First-principles data

Within DFT (r2SCAN), AlAuHf (space group Pnma) is found to have a V/N of 18 Å^3/atom.
HHf₄Nb₃ (space group I-4m2) was studied in DFT (r2SCAN), where its V/N equals 18 Å^3/atom.
BaO₅ThZn₂ (space group P4/mmm) was studied in DFT (r2SCAN), where its V/N equals 14 Å^3/atom.
AsCdSb₈ (space group Cm) (NSP calculation) was studied in r²SCAN+rVV10, where its V/N equals 29 Å^3/atom.